First-principles data

When a V_{Ga} center in ordered Ga0.25Al0.75N [Pmn2_1, no. 31] is calculated with r2SCAN with HSE06 band edges, the number of singly occupied orbitals in the -2 charge state is 1 and the number of singly occupied orbitals in the -3 charge state is 0.00.
We ran r2SCAN with HSE06 band edges on a Co_{Cu} center in ordered CuInSe1.5S0.5 [C2, no. 5] (remark: further charges may be stable) and found that its number of singly occupied orbitals in the +1 charge state is 3.
When O on F's site in SrYF5 [C2/c] (site 4e at 0 0.88 0.25) is calculated with r2SCAN with HSE06 band edges, the number of singly occupied orbitals in the +3 charge state is 0.00, the number of singly occupied orbitals in the +2 charge state is 1, the number of singly occupied orbitals in the +1 charge state is 2, the number of singly occupied orbitals in the 0 charge state is 1 and the number of singly occupied orbitals in the -1 charge state is 0.00.
We ran r2SCAN with HSE06 band edges on a P_{Si} center in orthorhombic carnegieite NaAlSiO4 (site 4a at 0.03 0.44 0.62) (remark: further charges may be stable) and found that its number of singly occupied orbitals in the +1 charge state is 0.00 and its number of singly occupied orbitals in the 0 charge state is 1.